Calculated properties

Crystal	Symmetry	Case	Theory	Remark	Result
IGZO	No. 10	N_O-Li_Zn associate, cations ordered, O site, first shell of 2 Ga + 2 Zn with mean distance 2.03 Å, m_tot = 1 μB at q = +3 and 2 μB at q = +2, metastable (not lowest-energy) state at q = +3	HISS	it has rearranged away from the named sites; one charge is never the lowest (negative U); such barriers missed their lab check, and real ones can be far lower	Eb,n (classical, CC diagram, q = +3 before capture) 0.57 eV; hole capture barrier Eb (classical, CCD, initial charge state q = +2) 0.24 eV
monoclinic zirconia	No. 14	N_O center, at the O site with 3 Zr neighbors (average distance 2.09 Å), spin moment 0 μB in the +3 charge state and 1 μB in the +2 charge state, with the +3 charge state in a metastable structure	DD-r2SCAN	one charge is never the lowest (negative U); a lower electronic state was found; from an extrapolated curve; such barriers missed their lab check, and real ones can be far lower	Eb,n (classical, CC diagram, q = +3 before capture) 2.40 eV
rutile (titanium dioxide)	-	Ir_Ti center, M_tot = 1 μ_B at q = 0, M_tot = 0 μ_B at q = -1	r2SCAN	depends on the cell's size; the host also self-traps holes; such barriers missed their lab check, and real ones can be far lower	hole capture barrier Eb (classical, CCD, initial charge state q = -1) 0.24 eV; Marcus activation energy for hole capture by the defect in charge state -1 0.23 eV
alpha-quartz silica	No. 154	C_Si-Al_Si associate, M_tot = 1 μ_B at q = 0, M_tot = 0 μ_B at q = -1	HISS	the carrier changes its orbital on the way; one vibration describes it poorly; from an extrapolated curve; such barriers missed their lab check, and real ones can be far lower	hole capture barrier Eb (classical, CCD, initial charge state q = -1) 0.01 eV
wurtzite gallium nitride	No. 186	V_Ga-Mg_Ga associate, μ_tot(q = 0) = 2 μB, μ_tot(q = -1) = 3 μB, q = 0 in a metastable atomic configuration	HSE06	may be a broken-symmetry spin state; the spin is unsure; the carrier's state changes on the way, so the curve is extrapolated; the carrier changes its orbital on the way; from an extrapolated curve; such barriers missed their lab check, and real ones can be far lower	Eb,n (classical, CC diagram, q = 0 before capture) 2.20 eV
zinc-blende InP	F-43m	Sb on In's site, net spin 1 μB at charge +1 and 0 μB at charge 0	HISS	such barriers missed their lab check, and real ones can be far lower	Eb,n (classical, CC diagram, q = +1 before capture) 0.02 eV; ΔEb for e⁻ capture (Marcus), initial charge state +1 0.02 eV; hole capture barrier Eb (classical, CCD, initial charge state q = 0) 2.42 eV; Marcus activation energy for hole capture by the defect in charge state 0 1.70 eV
3C-silicon carbide	-	Mo_Si center, M_tot = 0 μ_B at q = +2, M_tot = 1 μ_B at q = +1	DD-r2SCAN	from an extrapolated curve; such barriers missed their lab check, and real ones can be far lower	Eb,n (classical, CC diagram, q = +2 before capture) 1.81 eV
diamond cubic Si	Fd-3m	S on Si's site next to S on Si's site, net spin 1 μB at charge +1 and 0 μB at charge 0	r2SCAN	depends on the cell's size; from an extrapolated curve; such barriers missed their lab check, and real ones can be far lower	Eb,n (classical, CC diagram, q = +1 before capture) 0.24 eV
HZO	No. 7	S_O center, 2Hf+1Zr-coordinated O site (mean 2.11 Å), net spin polarization 1 μB in the +3 charge state and 0 μB in the +2 charge state, +3 state taken in its metastable configuration	DD-r2SCAN	one charge is never the lowest (negative U); the host also self-traps holes; such barriers missed their lab check, and real ones can be far lower	hole capture barrier Eb (classical, CCD, initial charge state q = +2) 0.01 eV; Marcus activation energy for hole capture by the defect in charge state +2 0.03 eV
rutile germanium dioxide	No. 136	Cu_Ge center, M_tot = 2 μ_B at q = -1, M_tot = 1 μ_B at q = -2	r2SCAN	such barriers missed their lab check, and real ones can be far lower	Eb,n (classical, CC diagram, q = -1 before capture) 0.05 eV; ΔEb for e⁻ capture (Marcus), initial charge state -1 0.05 eV; hole capture barrier Eb (classical, CCD, initial charge state q = -2) 0.68 eV; Marcus activation energy for hole capture by the defect in charge state -2 0.64 eV
bixbyite In2O3	Ia-3	Co on In's site, on the In site with 6 O neighbours at a mean 2.18 Å, net spin 1 μB at charge +1 and 2 μB at charge 0, in a metastable form at charge 0	DD-r2SCAN	a lower electronic state was found; the host also self-traps holes; such barriers missed their lab check, and real ones can be far lower	hole capture barrier Eb (classical, CCD, initial charge state q = 0) 0.12 eV; Marcus activation energy for hole capture by the defect in charge state 0 0.05 eV
baddeleyite-type hafnium oxide	-	V_O-V_O associate, at O sites with 4 Hf neighbors (average 2.20 Å) and 3 Hf neighbors (average 2.08 Å), spin moment 0 μB in the +2 charge state and 1 μB in the +1 charge state, with the +2 charge state in a metastable structure	DD-r2SCAN	the pair isn't bound at some charges; such barriers missed their lab check, and real ones can be far lower	Eb,n (classical, CC diagram, q = +2 before capture) 0.93 eV; ΔEb for e⁻ capture (Marcus), initial charge state +2 0.83 eV
wurtzite aluminum nitride	No. 186	S_N center, M_tot = 0 μ_B at q = +1, M_tot = 1 μ_B at q = 0	HSE06	from an extrapolated curve; such barriers missed their lab check, and real ones can be far lower	Eb,n (classical, CC diagram, q = +1 before capture) 0.19 eV; ΔEb for e⁻ capture (Marcus), initial charge state +1 0.19 eV
monoclinic gallium oxide	-	Se_O center, O site with 4 Ga ligands, mean bond length 2.01 Å, net spin moment 1 μB when the charge is +5 and 0 μB when it is +4	HISS	it has rearranged away from the named sites; one charge is never the lowest (negative U); an unsure charge correction; from an extrapolated curve; such barriers missed their lab check, and real ones can be far lower	Eb,n (classical, CC diagram, q = +5 before capture) 1.14 eV
zinc-blende GaAs	F-43m	Si on As's site next to a vacancy of Ga, net spin 1 μB at charge -1 and 0 μB at charge -2	r2SCAN	one charge is never the lowest (negative U); depends on the cell's size; such barriers missed their lab check, and real ones can be far lower	Eb,n (classical, CC diagram, q = -1 before capture) 0.56 eV; ΔEb for e⁻ capture (Marcus), initial charge state -1 1.19 eV; Marcus activation energy for hole capture by the defect in charge state -2 0.24 eV
carbon	No. 227	Hᵢ-S_C associate, M_tot = 1 μ_B at q = 0, M_tot = 0 μ_B at q = -1	HISS	such barriers missed their lab check, and real ones can be far lower	Eb,n (classical, CC diagram, q = 0 before capture) 0.03 eV; ΔEb for e⁻ capture (Marcus), initial charge state 0 0.03 eV
sapphire (alumina)	-	Feᵢ center, M_tot = 2 μ_B at q = +4, M_tot = 1 μ_B at q = +3	HISS	an unsure charge correction; such barriers missed their lab check, and real ones can be far lower	hole capture barrier Eb (classical, CCD, initial charge state q = +3) 0.10 eV; Marcus activation energy for hole capture by the defect in charge state +3 0.10 eV
A-lanthanum oxide	-	C_O center, μ_tot(q = +3) = 1 μB, μ_tot(q = +2) = 2 μB, q = +3 in a metastable atomic configuration	HSE06	one charge is never the lowest (negative U); the host also self-traps holes; such barriers missed their lab check, and real ones can be far lower	hole capture barrier Eb (classical, CCD, initial charge state q = +2) 0.15 eV; Marcus activation energy for hole capture by the defect in charge state +2 0.14 eV
zinc-blende gallium phosphide	-	Ge_P center, M_tot = 1 μ_B at q = 0, M_tot = 0 μ_B at q = -1	DD-r2SCAN	from an extrapolated curve; such barriers missed their lab check, and real ones can be far lower	Eb,n (classical, CC diagram, q = 0 before capture) 2.48 eV; hole capture barrier Eb (classical, CCD, initial charge state q = -1) 0.09 eV; Marcus activation energy for hole capture by the defect in charge state -1 0.05 eV
rhombohedral LaAlO3	R-3c	Mg on Al's site, net spin 1 μB at charge 0 and 0 μB at charge -1	HISS	such barriers missed their lab check, and real ones can be far lower	Eb,n (classical, CC diagram, q = 0 before capture) 1.57 eV
zircon-type hafnium silicate	-	N_O center, M_tot = 1 μ_B at q = +4, M_tot = 2 μ_B at q = +3	r2SCAN	it has rearranged away from the named sites; the same atoms are lower as another defect; one charge is never the lowest (negative U); the spin is unsure; one vibration describes it poorly; from an extrapolated curve; such barriers missed their lab check, and real ones can be far lower	hole capture barrier Eb (classical, CCD, initial charge state q = +3) 1.60 eV
sphalerite (zinc sulfide)	-	N_S center, M_tot = 1 μ_B at q = 0, M_tot = 0 μ_B at q = -1	DD-r2SCAN	one vibration describes it poorly; such barriers missed their lab check, and real ones can be far lower	Eb,n (classical, CC diagram, q = 0 before capture) 0.92 eV
wurtzite zinc oxide	No. 186	V_O-Ag_Zn associate, M_tot = 1 μ_B at q = +2, M_tot = 0 μ_B at q = +1	DD-r2SCAN	the carrier changes its orbital on the way; from an extrapolated curve; such barriers missed their lab check, and real ones can be far lower	hole capture barrier Eb (classical, CCD, initial charge state q = +1) 0.02 eV